DFT results

formula  symmetry  system  theory  remark  result  lab value
MgZr3  R-3m  -  PET-MAD-S 1.6 (machine-learned potential)  -  elastic modulus C44 17.48 GPa; Poisson's ratio ν_H in the Hill approximation 0.398; polycrystalline P-wave velocity 3.952 km s⁻¹; transverse wave speed c_T in a polycrystalline solid 1.626 km s⁻¹; Debye temperature Θ_D from the average sound velocity 192.0 K  -
(110) ZrNbMn2 surface  P4/mmm  film 8.7 angstroms in thickness  PBEsol  -  N(E) within ~0.2 eV of E_F 0.995 states/eV per atom; spin polarization near the Fermi level -44.39 %; maximum local spin moment 1.932 μB  -
HfRuCoAl  Imm2  -  r2SCAN  -  Hill shear modulus 119.1 GPa; Young's modulus (Voigt–Reuss–Hill average) 298.9 GPa; Poisson's ratio ν_H in the Hill approximation 0.255; polycrystalline P-wave velocity 5.835 km s⁻¹; transverse wave speed c_T in a polycrystalline solid 3.347 km s⁻¹; Debye temperature Θ_D from the average sound velocity 456.4 K  -
Ba2Cu2SO3  Fmmm  -  PBEsol  -  transverse wave speed c_T in a polycrystalline solid 2.584 km s⁻¹; Debye temperature Θ_D from the average sound velocity 334.0 K  -
Ti3N  R-3c  neutral Ti vacancy (V_Ti), cell size N_atoms = 32  r2SCAN  -  N(E) within ~0.4 eV of E_F 0.797 states/eV per atom  -
RhPtGe  F-43m  -  PET-OMat-S (machine-learned potential)  -  atomic volume 16 Å3/atom  -
antifluorite Mg2Ge  Fm-3m  Sb substituting for Mg, 1 in 32  PBEsol+D3(BJ)  -  substitutional energy 1.8 eV  -
Y5ZrN6  C2/m  (010) surface, 5.1 Å film  r2SCAN  -  workfunction 2.3 eV  -
Zr2Sn3S7Se3  Cm  sheet, 1 layer  HSE06+D3  -  average nearest-neighbor distance 2.572 Å; height difference Δz between the highest and lowest atoms 3.314 Å; cell parameter a 3.697 Å; lattice constant b 32.09 Å  -
Ga6Al2N7P  P3m1  As substituting for N (site 3 of 7), 14.3% As  HSE06  -  N(E) within ~0.4 eV of E_F 0.047 states/eV per atom  -
TiV5Sb2  P-4m2  neutral H interstitial (H_i), supercell size: 32 atoms, reference: pure elements  HSE06  doubtful: it includes the strain energy of another functional's geometry  E_form -0.7 eV  -
Sr2Cu2Zn  C2/m  -  r2SCAN  -  bulk elastic modulus 35 GPa  -
MgSnFeF6  C2  neutral F vacancy (V_F) (site 1 of 3), cell size N_atoms = 27  TASK  -  total spin moment per cell 11 μB; maximum local spin moment 3.766 μB  -
(010) Si2CGe surface  C2/m  film 5.3 angstroms in thickness  LDA  -  workfunction 4.7 eV  -
marcasite FeS2  Pnnm  -  MACE-MPA-0 (machine-learned potential)  -  bulk elastic modulus 191 GPa  bulk modulus = 146.5 GPa (marcasite, 298 K, DAC XRD compression)
NiFe2Se4  -  (001) film, about 10 Å thick, with S for the outermost Se  r2SCAN  doubtful  workfunction 5.3 eV  -
BiTaO4  P-1  La substituting for Ta (site 1 of 2), 1 in 4  HSE06  -  calculated HOMO-LUMO gap 2.460 eV  -
zinc-blende InAs  F-43m  Mo substituting for In, 1 in 16  PBEsol  doubtful  substitutional energy 2.5 eV  -
potassium difluorophosphate (KPO2F2)  Pnma  neutral O self-interstitial (O_i), supercell size: 24 atoms, reference: pure elements  SCAN+rVV10  doubtful: it includes the strain energy of another functional's geometry  E_form 1.7 eV  -
NbMoS2Se2  P-6m2  neutral Mo vacancy (V_Mo), cell size N_atoms = 24  r2SCAN+D3(BJ)  -  average outward breathing displacement of the defect's nearest neighbours 0.005 Å; maximum displacement of a host atom from its unrelaxed position 0.056 Å  -
MgPd4Ag4  I4/mmm  -  WC  doubtful: it includes the strain energy of another functional's geometry  ΔE_f -0.2 eV atom⁻¹  -
(10-10) Pt2Pd7 surface  P-62m  film 19.7 angstroms in thickness  HISS  -  N(E) within ~0.2 eV of E_F 1.007 states/eV per atom  -
(010) Nb2WTiO8 surface  Cmmm  film 3.4 angstroms in thickness  HSE06  -  calculated energy gap 0.0 eV  -
Au3In3Sb  R-3  (0001) surface, 11.2 Å film  HSE06  doubtful: it includes the strain energy of another functional's geometry  E_surf 0.4 J/m²  -
mercuric cyanamide (HgCN2)  P21/c  Cu replacing Hg (Cu_Hg), sublattice concentration 1/8  r2SCAN0  -  calculated HOMO-LUMO gap 3.354 eV; total spin moment per cell 1 μB; maximum local spin moment 0.737 μB  -
Sc2Rh6B  Fm-3m  neutral Rh antisite on the Sc site (Rh_Sc), cell size N_atoms = 36  HSE06  -  N(E) within ~0.4 eV of E_F 0.597 states/eV per atom  -
YPtPdIn  -  slab cut parallel to the (110) plane, thickness of about 12 Å, with substitution of the outermost In by Ga  r2SCAN  -  N(E) within ~0.2 eV of E_F 0.532 states/eV per atom  -
Al3GaPAs3  Cm  -  PBEsol  -  conduction-band effective mass 0.12 m_e  -
(110) TaPd5Zn4 surface  P4/mmm  film 8.0 angstroms in thickness  r2SCAN+SOC  -  N(E) within ~0.2 eV of E_F 0.501 states/eV per atom  -
CdI2-type silicon(IV) sulfide  -  2D sheet, 1-layer slab  LDA  -  cleavage energy E_cl 0.1 J/m²  -
(11-20) MgZn4S4Te surface  R3m  film 3.9 angstroms in thickness  HISS  -  E_vac − E_CBM 2.7 eV  -
Heusler Rh2CuSn  Fm-3m  Ru replacing Rh (Ru_Rh), sublattice concentration 1/16  r2SCAN  -  N(E) within ~0.4 eV of E_F 0.523 states/eV per atom  -